Computed values

DFT (r2SCAN) predicts that Ag4 Ba1 Sb2(100) in P4₂/mnm (12.7 Å slab) has a vacuum work function of 4.21 eV.
DFT (r2SCAN) gives Cu1 Ga2 Ru1(110) in P4/mmm (8.8 Å slab) a vacuum work function of 4.72 eV.
DFT (PBEsol) predicts that Bi2 In1 Y1(110) in P4/mmm (5.9 Å slab) has a vacuum work function of 3.99 eV.
hybrid DFT (HSE06) gives the (110) surface of AgIn5 in P4/mmm (6.9 Å film) a vacuum work function of 4.07 eV.
rev-vdW-DF2 gives Ga1 Ir3 Sc2(101̄0) in P3̄m1 (3.8 Å slab) a vacuum work function of 3.33 eV.
HSE06+D3(BJ) gives a sheet of Hf1 Se2 Ta1 Te2 in P2/m (2 monolayers) (remark: doubtful) a vacuum work function of 4.64 eV.
vdW-DF-cx gives the (100) surface of Ag5SF4 in I4/m (7.8 Å film) a vacuum work function of 5.62 eV.
r²SCAN+SOC gives Ba1 Mg1 Pd1 Sr1(112̄0) in R3m (9.1 Å slab) a vacuum work function of 2.73 eV.
DFT (r2SCAN) predicts that Ir3 Ru1(110) in P4/mmm (9.5 Å slab) has a vacuum work function of 5.42 eV.
DFT (LDA) predicts that Te4 Ti5(101) in I4/m (3.4 Å slab) has a vacuum work function of 4.47 eV.
DFT (PBEsol) gives In5 Sc4 Ti1(110) in P4/mmm (4.4 Å slab) a vacuum work function of 3.74 eV.
hybrid DFT (HSE06) gives Ag4 Pt5(100) in I4/mmm (8.5 Å slab) a vacuum work function of 4.77 eV.
DFT (r2SCAN) gives Au1 Co1 In1(112̄0) in P3m1 (4.4 Å slab) (remark: doubtful) a vacuum work function of 4.40 eV.
r²SCAN+rVV10 predicts that Ga1 Mn1 Ni1 Pd1(100) in I4̄m2 (7.6 Å slab) has a vacuum work function of 4.51 eV.
DFT (r2SCAN) gives the (112̄0) surface plane of diniobium carbide (Nb₂C) in P3̄m1 (4.7 Å slab) a vacuum work function of 3.33 eV.
DFT (PBEsol) gives Al1 Cr2 Fe1(110) in F4̄3m (8.0 Å slab) (remark: doubtful) a vacuum work function of 4.83 eV.
hybrid DFT (HSE06) predicts that Nb₆Ni₇ μ phase(101̄1) (12.4 Å slab) has a vacuum work function of 4.11 eV.
DFT (PBEsol) gives the (110) surface of WRh in P4/mmm (9.7 Å film) a vacuum work function of 4.67 eV.
hybrid DFT (HSE06) predicts that Bi1 Se6 Sn5(010) in C2/m (18.6 Å slab) has a vacuum work function of 3.75 eV.
GAM predicts that the (010) surface of Ti2TaRu3 in Cmmm (6.5 Å film) has a vacuum work function of 4.29 eV.
hybrid DFT (HSE06) gives Nb1 Ni1 Ta1(100) in Fddd (7.5 Å slab) a vacuum work function of 4.33 eV.
hybrid DFT (HSE06) predicts that N3 Y1 Zr2(101̄0) in P3̄m1 (14.2 Å slab) has a vacuum work function of 3.95 eV.
DFT (r2SCAN) predicts that Ba1 Ca1 Ga1 Ir1(112̄0) in R3m (4.3 Å slab) has a vacuum work function of 2.51 eV.
DFT (PBEsol) gives Ba1 Co1 La2(112̄0) in R3m (4.1 Å slab) a vacuum work function of 2.68 eV.
DFT (PBEsol) predicts that Ag1 Cu4 Zn5(110) in P4/mmm (6.0 Å slab) has a vacuum work function of 4.63 eV.
DFT (r2SCAN) predicts that B1 cerium antimonide(001) (9.4 Å slab) has a vacuum work function of 3.66 eV.
hybrid DFT (HSE06) predicts that Pd2 Sc2 Sn1(100) in P4/mbm (15.0 Å slab) has a vacuum work function of 3.39 eV.
MS1 predicts that In1 La3 Mg2(110) in P4/mmm (5.5 Å slab) has a vacuum work function of 3.28 eV.
DFT (r2SCAN) gives Cu1 In1 Pd2(100) in I4/mmm (10.1 Å slab) (remark: doubtful) a vacuum work function of 4.48 eV.
hybrid DFT (HSE06) predicts that Fe2 Pd1 Ti3(110) in P4/mmm (6.1 Å slab) has a vacuum work function of 4.43 eV.
rMS-RPBEl predicts that Cu3 Sn1(111) in Pm3̄m (6.6 Å slab) (remark: doubtful) has a vacuum work function of 4.40 eV.
DFT (LDA) gives the (100) surface of MnCo in Pmma (5.8 Å film) (remark: doubtful) a vacuum work function of 5.53 eV.